Calculated properties

PBEsol gives a neutral W_Ta center in D03 TaW3 (32-atom cell) a density of states N(E) averaged over approximately EF ± 0.4 eV of 0.390 states/eV per atom.
PBE predicts that Fe3Co5Pt2 (space group P4/mmm) has a density of states N(E) averaged over approximately EF ± 0.4 eV of 0.839 states/eV per atom, a spin polarisation near the Fermi level of -54.13 % and a largest local spin magnetic moment μ_spin of 2.779 Bohr magnetons.
optB88-vdW predicts that a Ga_Si center (10-fold site) in Ta5Si3 (space group Fmmm) (1 in 12) has a density of states N(E) averaged over approximately EF ± 0.4 eV of 0.321 states/eV per atom.
revPBE gives an Au_Ni center (site 2 of 3) in Ni3Al5 (space group P4/mmm) (16.7% Au) a density of states N(E) averaged over approximately EF ± 0.4 eV of 0.378 states/eV per atom.
r2SCAN+rVV10 predicts that Mo3CrN4 (space group P-3m1) has a density of states N(E) averaged over approximately EF ± 0.4 eV of 0.463 states/eV per atom.
LDA gives Mn substituting for Fe in L12 FePd3 (space group Pm-3m) (25% Mn) a density of states N(E) averaged over approximately EF ± 0.4 eV of 0.979 states/eV per atom, a spin polarisation near the Fermi level of -33.18 %, a net spin magnetic moment per cell of 16.93 Bohr magnetons and a largest local spin magnetic moment μ_spin of 3.836 Bohr magnetons.
PBEsol gives α-Ta2C a density of states N(E) averaged over approximately EF ± 0.4 eV of 0.300 states/eV per atom.
rev-vdW-DF2 gives a neutral N vacancy in Hf3C2N (space group Immm) (30-atom cell) a density of states N(E) averaged over approximately EF ± 0.4 eV of 0.189 states/eV per atom.
PBE predicts that a Sb_Ge center (next to 1 Mo, 5 Si and 4 W) in W2MoGe2Si4 (space group Cm) (1 in 6) has a density of states N(E) averaged over approximately EF ± 0.4 eV of 0.200 states/eV per atom.
PBEsol predicts that an isolated sheet of TiSTe (under +3% of biaxial strain in its plane) has a density of states N(E) averaged over approximately EF ± 0.4 eV of 0.385 states/eV per atom.
PBE gives an As_Te center in a sheet of HfSeTe (25% As) (remark: doubtful) a density of states N(E) averaged over approximately EF ± 0.4 eV of 0.262 states/eV per atom.
PBEsol gives ScZrGa2Ge2 (space group Amm2) a density of states N(E) averaged over approximately EF ± 0.4 eV of 0.418 states/eV per atom.